First-principles data

| Crystal | Symmetry | Theory | Density ρ [g/cm³] | ⟨dNN⟩ [Å] | Lattice parameter a [Å] | Cell length c [Å] | Mean distance between the zinc site and the 8 closest atoms [Å] |
|---|---|---|---|---|---|---|---|
| barium zinc fluoride BaZnF4 | R-3m | DFT (PBEsol) | 5.198 | 2.217 | 4.137 | 18.02 | 2.311 |